DFT results

Calculations on tetragonal NiPdUO6 (#102) with r²SCAN+U yield a largest sphere-integrated spin magnetic moment of 1.67 μ_B and an energy change from the most favourable altermagnetic order to the most favourable competing order of -4.3 meV per magnetic atom.
With DFT (r2SCAN), we obtain for hexagonal Zr3CrAl3Ge2 (#189) a Vzz at the Zr nucleus of 3.93 ×10²¹ V/m², a Zr quadrupolar asymmetry parameter ηQ of 0.10, a size of the Zr NMR quadrupolar coupling CQ of 16.7 MHz, a highest nuclear quadrupole resonance frequency of zirconium of 5.01 MHz, a Vzz at the Cr nucleus of 0.96 ×10²¹ V/m² and a Cr quadrupolar asymmetry parameter ηQ of 0.00.
Calculations on changoite (Na2Zn(SO4)2·4H2O) with DFT (r2SCAN) yield a rate of change of the band gap with pressure of 106 meV/GPa, a calculated V(dE_g/dV) of -4.17 eV, a calculated aV (lowest direct gap) of -4.67 eV and a bulk modulus (K) of 39.2 GPa.
With hybrid DFT (HSE06), we obtain for KHg2F7 (Cmmm) a calculated energy gap of 0.00 eV.